{"formula": "LaScCu₂Ga₂", "sg": "#164", "xc": "DFT-r2SCAN", "minimum Cu–Ga interatomic distance [Å]": 2.49, "minimum Sc–Cu interatomic distance [Å]": 2.82, "minimum La–Ga interatomic distance [Å]": 3.29}
{"formula": "Y₂Pt₆Ga", "sg": "#12", "xc": "DFT-r2SCAN", "minimum Pt–Ga interatomic distance [Å]": 2.48, "minimum Y–Pt interatomic distance [Å]": 2.96}